Calculated properties

| compound | space group | case | method | remark | result |
|---|---|---|---|---|---|
| Na–Cs pair (neutral atoms, isolated) | - | zero of energy at infinitely separated atoms, lowest electronic state obtained | scalar-relativistic PBE0 | not checked against measurements | pair potential V(r) at r = 3.25 Å -0.380 eV |
| wurtzite ZnO | P6₃mc, #186 | antimony dopant on a zinc site, ground-state configuration in each charge state | hybrid DFT (HSE06) | not checked against measurements | CTL (+3/+1) referenced to the valence band edge, cell volume changed hydrostatically by -1.5% 1.498 eV; CTL (+3/+1) referenced to the valence band edge, cell volume changed hydrostatically by +1.5% 1.605 eV; ε(+3/+1) − E_VBM for the lowest-energy orientation under [100] uniaxial stress at -1% strain 1.500 eV; ε(+3/+1) − E_VBM for the lowest-energy orientation under [100] uniaxial stress at +1% strain 1.544 eV |
| gaseous SeH | - | name: selenium monohydride | ωB97M-V//ωB97X-D3(BJ) | not checked against measurements | vertical ionization potential 9.78 eV; first adiabatic ionization energy 9.77 eV; vertical electron affinity 2.07 eV; vertical electron detachment energy of the anion 2.07 eV |
| non-crystalline InGaZnO₄ formed by cooling at 3 kelvin per picosecond | - | Ga atom (bonded to 4 O; 2.86 Å from the defect) at interstitial H (charge -1; as a hydroxyl; nearest metals Ga at 2.3 Å, Ga at 2.5 Å, In at 2.7 Å, In at 2.9 Å and Ga at 2.9 Å) | DFT (r2SCAN) | such values missed their lab check; a learned potential made the glass; it may ionize in a larger cell; metals trap two of the electrons, and in HSE06 such forms are almost never as stable as charge +1; includes a lasting rearrangement of the glass | C_Q (e²qQ/h) of ⁷¹Ga 21.7 MHz; EFG asymmetry parameter η 0.37 |